Calculations on PtAg (#59) with LDA yield an average volume per atom of 15 Å³ per atom.
With LDA, we obtain for In2AlP3 (#164) (-2% (0001) biaxial strain) a density of states within about 0.2 eV of the Fermi energy of 0.502 states/eV per atom.
With PBEsol, we obtain for Mn4Fe2GeSi (#115) (at 4 GPa) (remark: doubtful) a softest optical mode frequency at q = 0 (negative if unstable) of 159.3 cm^-1.
Calculations on Sc2ZnGeO6 (#146) with r²SCAN yield a softest optical mode frequency at q = 0 (negative if unstable) of 105.0 cm^-1, an average high-frequency dielectric constant of 4.278, a directionally averaged long-wavelength refractive index of 2.068 and a birefringence n∥ − n⊥ relative to the optic axis of -0.046.
With PET-MAD-S 1.6+D3(BJ) (machine-learned potential), we obtain for Ba2ScAuO6 (#225) a Hill shear modulus of 89.04 GPa, a VRH-averaged elastic modulus E of 221.2 GPa, a C11 of 276.5 GPa, a C12 of 76.14 GPa, a C44 of 82.31 GPa and a Voigt-Reuss-Hill Poisson ratio ν_VRH of 0.242.
Calculations on Fe4CoNiB4 (#12) with PET-OMat-S (machine-learned potential) yield an average volume per atom of 9 Å³ per atom.
Calculations on Be2CdZnTe4 (#156) with GAM yield a softest optical mode frequency at q = 0 (negative if unstable) of 29.18 cm^-1.
With rVV10, we obtain for Mg2AsPS6 (#146) a heat of formation of -0.8 eV atom⁻¹.
Calculations on Ti5Ru (P4/mmm) with HSE03 yield a density of states within about 0.2 eV of the Fermi energy of 1.010 states/eV per atom.
Calculations on CaMn2Sn2 (I4/mmm) (on the lattice of BaMn2Sn2) with PBEsol yield a net magnetization of 0.0 μB per atom.
With TM, we obtain for VGaF6 (#148) (+1.5% (0001) biaxial strain) a maximum site-projected spin moment of 1.830 μ_B, a strain energy Es of -0.125 meV/atom and an average in-plane normal stress (+ tensile, − compressive) of 0.854 GPa.
Calculations on CdMgPt2Al (#119) with HSE06 yield a bulk modulus K of 108 GPa.